Q: What does B3LYP-D4/C-PCM with no outer waters give for [Pb(C2HO4)(H2O)2]⁺(aq) (distorted seesaw, singlet, ligand bound by 2 carboxyl O, protonated at carboxyl O; ligand, in any protonation state: oxalate)?
A: The O-H bond length of the most positive H is 0.983 Å, the zero-point energy is 223.4 kJ/mol and the coordination number of Pb is 4.

Q: What does B3LYP-D4/C-PCM with no outer waters give for [Co(C2HO4)(H2O)5]²⁺(aq) (octahedral, singlet, ligand bound by 1 carboxyl O, protonated at carboxyl O; ligand, in any protonation state: oxalate)?
A: The O-H bond length of the most positive H is 0.976 Å, the zero-point energy is 445.7 kJ/mol and the coordination number of Co is 6.

Q: What does B3LYP-D4/C-PCM with no outer waters give for aqueous [Ni(H2PO4)3(H2O)3]⁻ (octahedral, triplet, ligand bound by 3 phosphoryl O, protonated at phosphoryl O ×6; ligand, in any protonation state: phosphate)?
A: The O-H bond length of the most positive H is 0.972 Å, the zero-point energy is 505.7 kJ/mol and the coordination number of Ni is 6.

Task: estimate the B3LYP-D4/C-PCM with no outer waters result for [WF5(OH)]− in water (geometry: octahedral, multiplicity: 2).
Answer: O-H bond length of the most positive H 0.974 Å, zero-point energy 59.8 kJ/mol and coordination number of W 6

Task: estimate the B3LYP-D4/C-PCM with no outer waters result for [Pd(C3H2O4)(OH)(H2O)]− in water (square planar, singlet, ligand bound by 2 carboxyl O; ligand, in any protonation state: malonate).
Answer: O-H bond length of the most positive H 0.973 Å, zero-point energy 243.1 kJ/mol and coordination number of Pd 4

Q: What does B3LYP-D4/C-PCM with no outer waters give for [CeF3(H2O)4]⁰(aq) (distorted pentagonal bipyramidal, doublet)?
A: The O-H bond length of the most positive H is 0.970 Å, the zero-point energy is 254.0 kJ/mol and the coordination number of Ce is 7.

Task: estimate the B3LYP-D4/C-PCM with no outer waters result for [Ca(C2H7O7P2)(H2O)5]⁺(aq) (distorted pentagonal bipyramidal, singlet, ligand bound by 2 phosphoryl O, protonated at alcohol O and phosphoryl O ×3; ligand, in any protonation state: 1-hydroxyethane-1,1-diphosphonate).
Answer: O-H bond length of the most positive H 0.974 Å, zero-point energy 624.1 kJ/mol and coordination number of Ca 7

Q: What does B3LYP-D4/C-PCM with no outer waters give for aqueous [WF2(OH)3(H2O)]⁻ (octahedral, triplet)?
A: The O-H bond length of the most positive H is 0.972 Å, the zero-point energy is 175.4 kJ/mol and the coordination number of W is 6.

Task: estimate the B3LYP-D4/C-PCM with no outer waters result for [AuBr(H2O)]⁰(aq) (linearly coordinated, singlet spin state).
Answer: O-H bond length of the most positive H 0.974 Å, zero-point energy 67.0 kJ/mol and coordination number of Au 2

Q: What does B3LYP-D4/C-PCM with no outer waters give for aqueous [Sn(C3H2O4)(OH)]⁻ (distorted trigonal pyramidal, singlet, ligand bound by 2 carboxyl O; ligand, in any protonation state: malonate)?
A: The O-H bond length of the most positive H is 0.970 Å, the zero-point energy is 173.0 kJ/mol and the coordination number of Sn is 3.

Q: What does B3LYP-D4/C-PCM with no outer waters give for [As(C2H4NO2)2(OH)]⁰(aq) (seesaw, singlet, ligand bound by 2 amine N and 1 carboxyl O; ligand, in any protonation state: glycinate)?
A: The O-H bond length of the most positive H is 1.015 Å, the zero-point energy is 405.9 kJ/mol and the coordination number of As is 4.

Q: What does B3LYP-D4/C-PCM with no outer waters give for the triply charged cation [Ir(C2H8N2)(H2O)4]³⁺ in water (octahedral, singlet, ligand bound by 2 amine N; ligand, in any protonation state: ethylenediamine)?
A: The O-H bond length of the most positive H is 0.975 Å, the zero-point energy is 583.7 kJ/mol and the coordination number of Ir is 6.